DFT results

Q: What does DD-r2SCAN give for substitutional F in cubic C (carbon) (Fd-3m) (net spin 1 μB at charge 0 and 2 μB at charge -1) (remark: may be a broken-symmetry spin state)?
A: The (0/−) level relative to the valence band maximum is 3.79 eV and the (0/−) level's depth below the conduction band minimum is 1.80 eV.

Q: What does r²SCAN give for a Si dopant on a Ga site complexed with interstitial H in CuAu-I ordered GaInAs$_{2}$ (P-4m2) (In and Ga in alternate (001) planes (the real alloy is mostly random), charge 0, Cs symmetry, atom: the defect's H, with 1 Si as neighbours)?
A: The Einstein wavenumber ν̃_E in the stiffest direction with the remaining atoms held fixed is 1918 cm⁻¹, the single-atom vibrational frequency along the axis of intermediate stiffness with all other atoms frozen is 893 cm⁻¹ and the single-atom vibrational frequency in the softest direction with all other atoms frozen is 810 cm⁻¹.

Task: estimate the r2SCAN on r2SCAN+rVV10 geometries result for one CO molecule in densified vitreous SiO$_{2}$ (at one cell's lowest site, centred 2.42 Å from the nearest atom of the undisturbed glass, closest contact C to O 2.60 Å) (remark: not checked against measurements; the glass is a bond-switching model).
Answer: E$_{sol}$ (vs. free gas, < 0 if bound) 0.52 eV

Task: estimate the transition-state theory on optB88-vdW//r2SCAN+rVV10 (no better than guessing on published processes) result for the initial uptake of (1-ethyl-1,4-cyclohexadiene)(ethylbenzene)ruthenium after the inhibitor butylphosphonic acid (100 Pa; a layer with a one-molecule gap in each cell wherever it stays) on bare Ru(0001) surface relative to amorphous SiO$_{2}$ with 4.1 OH nm⁻² (precursor at 10 Pa) (remark: r2SCAN+rVV10 missed its lab check on sticking probabilities; first steps on ideal surfaces, not a film's selectivity; one patch of a glass that a learned potential made; the limits are for a further step that takes 1 s or no time; the reference surface relaxed to a lower form; the slab has a lower form; this approach missed its lab check on selectivity; uptake on Ru(0001) may be too low; uptake on SiO2 is rough).
Answer: lower bound on log10 of the ratio of uptake rates, Ru(0001) to SiO$_{2}$, at 150 °C -47.1, lower bound on log10 of the ratio of uptake rates, Ru(0001) to SiO$_{2}$, at 250 °C -27.8, log10(uptake rate on Ru(0001) / uptake rate on SiO$_{2}$) at 150 °C, upper limit -22.8 and log10(uptake rate on Ru(0001) / uptake rate on SiO$_{2}$) at 250 °C, upper limit -19.3

Q: What does HISS + transition-state theory with r2SCAN prefactors give for V_O in low-density a-InGaZnO$_{4}$ (5.53 g/cm³) (168-atom sample no. 4) (remark: a learned potential made the glass; not checked against measurements; corrected for the glass's own relaxation)?
A: The lg(D / cm² s⁻¹) at 100 °C, Fermi level at E$_{C}$, with trapping at charge 0 is -31.3, the lg(D / cm² s⁻¹) at 200 °C, Fermi level at E$_{C}$, with trapping at charge 0 is -24.6, the lg(D / cm² s⁻¹) at 300 °C, Fermi level at E$_{C}$, with trapping at charge 0 is -20.2 and the lg(D / cm² s⁻¹) at 400 °C, Fermi level at E$_{C}$, with trapping at charge 0 is -17.1.

Q: What does PBEsol give for the coincidence interface of tetragonal MoSi2(110) with β-Si3N4(0001) (matched at 3:1 surface cells, rotated by 29.9°, Si3N4 strained by 3.1% and 2.8%) (remark: not checked against measurements; an idealized interface; a lower structure may exist; its electronic or magnetic state is unsure)?
A: The cleavage energy within the MoSi$_{2}$, with the interfacial MoSi$_{2}$ layer remaining attached is 4.05 J m-2.

Task: estimate the RPBE//r2SCAN+rVV10 result for the reaction GaCl* + 2 F* → GaF2Cl(g) at the added Ga atom (originally bonded to 6 F) on GaF$_{3}$(01-12) with one added GaF$_{3}$ unit (2.01 nm² cell) (remark: not checked against measurements).
Answer: energy to desorb the etch product 0.88 eV

Q: What does PBE0-D3(BJ)/SMD//B3LYP-D4 give for the aqueous-phase reaction between HF and SiH(OSiH$_{3}$)$_{3}$ forming SiF(OSiH$_{3}$)$_{3}$ and H$_{2}$ (undissociated molecules at 1 mol/L in pure water, no explicit solvent) (remark: checked against only a few measurements; the continuum hydrates HF too weakly)?
A: The ΔG of reaction (25 °C) is -108.8 kJ mol⁻¹.

Q: What does B2GP-PLYP-D3(BJ)//ωB97X-D3(BJ) give for the gas-phase dissociative ionization e⁻ + Ta(NtBu)(NEt2)3 → Ta(NtBu)(NEt2)2⁺ (rearranged) + NEt2 + 2 e⁻ (remark: not checked against measurements)?
A: The reaction threshold energy from thermochemistry at 0 K is 9.51 eV.

Q: What does RPBE on rescaled rev-vdW-DF2 geometries give for Ag in place of one Si atom 4.5 Å below the Si-terminated IrSi(011) surface (axes b < a < c) (remark: the same calculation in rev-vdW-DF2 missed its lab check on pure metals; a whole plane shifted sideways, so it may depend on the slab's size)?
A: The substitution energy E$_{sub}$ (Ag on the Si site, elemental solid reference states) is 3.57 eV.

Task: estimate the optB88-vdW//rev-vdW-DF2 result for cubic Zn$_{7}$Mo (Fm-3m) (remark: not checked against measurements).
Answer: formation energy -0.01 eV per atom

Task: estimate the HSE06 result for interstitial Be in diamond cubic Si (Fd-3m) (net spin 0 μB at charge +2 and 1 μB at charge +1) (remark: such values missed their lab check).
Answer: Franck–Condon energy E$_{FC}$ in final charge state +2, from the ground-state geometry of initial charge state +1 0.12 eV and Franck–Condon energy E$_{FC}$ in final charge state +1, from the ground-state geometry of initial charge state +2 0.03 eV